{"formula": "SrLaGaSnO6", "sg": "Pc", "xc": "HSE06 hybrid DFT", "calculated energy band gap [eV]": 4.42}
{"formula": "NbGe2", "sg": "Pnma", "case": "(001) surface", "xc": "r2SCAN meta-GGA", "work function Φ [eV]": 4.44}
{"formula": "Ni4Nb2O9", "sg": "Pnna", "xc": "r2SCAN+U", "maximum on-site magnetic moment [μB]": 1.68, "magnetic polarization J [T]": 0.00, "energy by which FM order is favored over the best competing order [meV per magnetic atom]": -15}
{"formula": "Cu2BeO2", "sg": "I4/mmm", "xc": "r2SCAN meta-GGA", "mean LO-phonon energy ELO [meV]": 94, "clamped-ion dielectric constant ε∞ for polaron modeling": 4.47, "ε_static (polaron model input)": 5.5}
{"formula": "Mg2ZnF6", "sg": "P42/mnm", "xc": "r2SCAN meta-GGA", "clamped-ion permittivity ε∞ computed with the r2SCAN functional": 2.09}
{"formula": "CsTlIn2O4", "sg": "I-4", "xc": "r2SCAN meta-GGA", "clamped-ion permittivity ε∞ computed with the r2SCAN functional": 4.40}
{"formula": "Zr2ZnIn3", "sg": "Cmmm", "xc": "r2SCAN meta-GGA", "E_f [eV/atom]": -0.40}
{"formula": "Ti4Be5Si3", "sg": "Pm", "xc": "r2SCAN meta-GGA", "E_f [eV/atom]": -0.50}
{"formula": "BaIn2Se2", "sg": "R-3m", "case": "carriers: both", "xc": "HSE06 hybrid DFT", "min[E_CB2(k) − E_CB1(k)] for k near the CBM (HSE06, up to 5 eV) [eV]": 0.66, "HSE06 hole effective mass along the lightest direction [mₑ]": 0.27, "mh* in the heaviest direction (HSE06) [mₑ]": 0.44, "assured hole density-of-states effective mass (HSE06) [mₑ]": 0.34, "hole Fermi surface complexity factor (HSE06)": 0.9, "assured hole Fermi surface complexity factor (HSE06)": 0.9}
{"formula": "ZnGaPS", "sg": "R3m", "xc": "r2SCAN meta-GGA", "V/N [A^3/atom]": 20.0}
{"formula": "Na6Cu3ZrTi2O12", "sg": "C2/m", "xc": "r2SCAN meta-GGA", "volumetric mass density [g/cm³]": 4.47, "E_compound − E_competing phases [meV/atom]": 55, "E_coh [eV/atom]": 4.98}
{"formula": "CsMnGaF7", "sg": "C2", "case": "temperature: 300", "xc": "r2SCAN+U", "four-phonon scattering fraction for heat-carrying modes at 300 K from the Boltzmann transport equation with r2SCAN+U [%]": 16.3, "thermal-conductivity-weighted median phonon mean free path Λ50 at 300 K (Boltzmann transport, r2SCAN with Hubbard U) [nm]": 2.5}
{"formula": "AlAsO4 (aluminum arsenate)", "sg": "I41md", "case": "(1 0 0) facet", "xc": "r2SCAN meta-GGA", "specific surface energy [J/m^2]": 1.05}
{"formula": "HfPo2Te3", "sg": "Cmcm", "xc": "rev-vdW-DF2", "V/N [A^3/atom]": 34.9}
{"formula": "BiScO4", "sg": "Cmmm", "xc": "r2SCAN meta-GGA", "clamped-ion permittivity ε∞ computed with the r2SCAN functional": 5.39}
{"formula": "PrRe2SiC(1 1 0) slab", "sg": "Cmcm", "xc": "r2SCAN meta-GGA", "specific surface energy [J/m^2]": 2.13}
{"formula": "Mg2PdAgSnSb", "sg": "Pmm2", "xc": "r2SCAN+rVV10", "difference in reflectivity between polarization directions at a wavelength of 633 nm [points]": 6, "redness minus yellowness (a* − b*)": 53}
{"formula": "NaLiTe6", "sg": "P3m1", "xc": "HSE06 hybrid DFT", "calculated energy band gap [eV]": 0.00}
{"formula": "NdThSbS", "sg": "R3m", "case": "gap: HSE06, wavelength: 193, period: 100, width: 30, height: 150", "xc": "Meep, on r2SCAN", "extinction ratio of the wire grid at 193 nm [dB]": 25.2, "transmittance of the wire-grid polariser at a wavelength of 193 nm [%]": 29}
{"formula": "GeSiBr", "sg": "P-3m1", "xc": "r2SCAN meta-GGA", "r²SCAN mean in-plane hole mass [mₑ]": 0.37}
{"formula": "Li3Cu2Zn4", "sg": "P-3m1", "xc": "r2SCAN meta-GGA", "E_f [eV/atom]": -0.17}
{"formula": "Mg3As2I12", "sg": "P2", "xc": "HSE06 hybrid DFT", "total magnetic moment per atom [Bohr magnetons per atom]": 0.00}
{"formula": "WMoO6", "sg": "P21/c", "xc": "HSE06 hybrid DFT", "calculated energy band gap [eV]": 2.87}
{"formula": "ScTc2", "sg": "Fd-3m", "case": "spin-orbit: if heavy", "xc": "linear response in r2SCAN", "dimensionless e-ph coupling constant": 1.19}
{"formula": "Ag2ZnSnO4", "sg": "P2/m", "xc": "HSE06 hybrid DFT", "total magnetic moment per atom [Bohr magnetons per atom]": 0.00}
{"formula": "Nd(OH)3 (neodymium hydroxide)", "sg": "P63/m", "xc": "HSE06 hybrid DFT", "remark": "without spin-orbit coupling", "density of states effective mass for electrons mde with the HSE06 hybrid functional [mₑ]": 0.58, "HSE06 conduction-band complexity factor": 1, "HSE06 electron effective mass along the lightest direction [mₑ]": 0.55, "largest principal electron effective mass (HSE06) [mₑ]": 0.61, "min[E_CB2(k) − E_CB1(k)] for k near the CBM (HSE06) [eV]": 1.54, "assured n-type complexity factor calculated with the HSE06 hybrid functional": 1}
{"formula": "NiAu3O6", "sg": "P3121", "xc": "r2SCAN+U", "maximum on-site magnetic moment [μB]": 1.01, "magnetic polarization J [T]": 0.07, "energy by which FM order is favored over the best competing order [meV per magnetic atom]": 3}
{"formula": "Ba2InSbO6", "sg": "Fm-3m", "case": "wavelength: 266, thickness: 1200, diameter: 40, bias: 3, gap: HSE06, bands: semilocal", "xc": "HSE06, with r2SCAN's spin-orbit correction", "calculated photodiode band gap [eV]": 2.71}
{"formula": "CsAgSiTe3", "sg": "P213", "xc": "r2SCAN meta-GGA", "incompressibility [GPa]": 10}
{"formula": "Cs2Te3", "sg": "Cmc21", "case": "temperature: 300", "xc": "Boltzmann equation in the hybrid HSE06", "mean frequency-normalised phonon linewidth at 300 K from HSE06 Boltzmann transport [%]": 5.82}
{"formula": "Y2Zr3Ru2", "sg": "C2/c", "case": "(510) surface", "xc": "r2SCAN meta-GGA", "work function Φ [eV]": 3.55}
{"formula": "MgPdSn(3 3 1) slab", "sg": "F-43m", "xc": "GGA-PBEsol", "specific surface energy [J/m^2]": 1.04}